Simulation summary

Compound, Case, Theory, Remark, "W 4f7/2 binding energy (referenced to the Fermi level, calibrated to one measured line) [eV]", Tungsten 4f7/2 core-electron binding energy shift (ΔCEBE) from the same level in the substrate [eV]
clean (110) surface of tungsten, "surface W atom (bonded to 10 W, and to C and O of the adsorbate; 0.1 Å above the adsorbate-free surface's top heavy atom; one of 4 alike) beside the adsorbed product of the step Ru(dmbd)(CO)3 → Ru(dmbd)(CO)2* + CO* (dmbd = 2,3-dimethylbutadiene), coverage 0.88 per nm²", PBEsol ΔSCF on r²SCAN+rVV10 geometries, "its lab check passed, but had no case like this; the product may have lower forms", 31.39, 0.00